DFT results

compound & case & functional & remark & result \\
\hline
gaseous Al(SiH3)Cl2 & name: dichloro(silyl)aluminium & ωB97X-D3(BJ) & - & distance between Al and Si 2.417 Å; center–ligand internuclear distance R(Al–Cl) 2.087 Å; angle between two Al–Cl bonds 117 deg; smallest ∠(Cl–Al–Si) 121 deg; largest Cl–Al–Si bond angle 122 deg \\
pair of neutral Fe and Br atoms in vacuum & lowest electronic state found, positive when Br carries the partial positive charge & scalar-relativistic r2SCAN & - & dipole moment at a separation of 0.25 Å -0.46 D; dipole moment at a separation of 0.3 Å 0.95 D; dipole moment at a separation of 0.35 Å 0.30 D; dipole moment at a separation of 0.4 Å 2.66 D; dipole moment at a separation of 0.45 Å 2.73 D; dipole moment at a separation of 0.5 Å 3.10 D \\
a-Si₃N₄ with F and NH after structural rearrangement & one impact of a neutral 50 eV Ar atom, incident along the normal, on a line that passes 1.77 Å from H 0.7 Å above the top and 1.30 Å from N at the top, slab at 0 K, at the moment of the greatest force on the projectile & r2SCAN+rVV10 on r2SCAN geometries & not checked against measurements; one trajectory, not a mean; a learned potential made the glass & potential energy with respect to the substrate at rest and the projectile at infinite separation 21.76 eV \\
Al_Hf defect at the head-to-tail 90° (011) domain wall in Pca21 HfO₂ & twin operation (a,c,b) swapping the b and c axes, q = -1, defect position (0, 0, 0) in the non-polar parent cell, wall area per defect 74 Å² & HSE06 on r2SCAN+rVV10 geometries & not checked against measurements; the periodic cell distorts the wall's potential step; uncorrected for its images' field, which can attract the wall & energy difference between the two domains (absolute value) 0.001 eV \\
pair of neutral Te and Cs atoms in vacuum & lowest electronic state found, positive when Cs carries the partial positive charge & scalar-relativistic r2SCAN & - & dipole moment at a separation of 1.4 Å 2.65 D; dipole moment at a separation of 1.5 Å 0.66 D; dipole moment at a separation of 1.6 Å 0.88 D; dipole moment at a separation of 1.8 Å 1.04 D; dipole moment at a separation of 2 Å 2.43 D; dipole moment at a separation of 2.2 Å 4.74 D \\
Cu interstitial in a-LaAlO₃ & q = +2, average of the lowest-energy sites of the cells & r²SCAN & this method missed its lab check; a learned potential made the glass & shortest Cu–X distance (X = any atom) 1.92 Å \\
free-standing (1̄11) slab of monoclinic (P21/c) ZrO₂ with 3 cation layers & in-plane lattice constants optimized, areas taken before relaxation, unpassivated & r2SCAN+rVV10 & not checked against measurements & mean bond distance from surface O to its 2 nearest-neighbor cations 1.97 Å; mean net Bader charge of surface O coordinated to 2 metal atoms -1.20 e; mean bond distance from surface O to its 3 nearest-neighbor cations 2.13 Å; mean net Bader charge of surface O coordinated to 3 metal atoms -1.33 e; mean bond distance from surface O to its 4 nearest-neighbor cations 2.19 Å; mean net Bader charge of surface O coordinated to 4 metal atoms -1.36 e \\
reactant complex of the gas-phase reaction Ru(C2H5)Cp(CO)2 + C6H5OH → Ru(OC6H5)(C2H5)(CO)2 + CpH & singlet; second reactant: a molecular model of a phenolic hydroxyl; surface modeled: an oxidised carbon mask, or a resist & ωB97M-V//ωB97X-D3(BJ) & not checked against measurements & relative enthalpy at 298 K (vs. separated reactants) -29.7 kJ mol⁻¹ \\